Computed values

1. Cu<sub>4</sub>P<sub>2</sub>Sc (space group R-3m): PBEsol incompressibility 140 GPa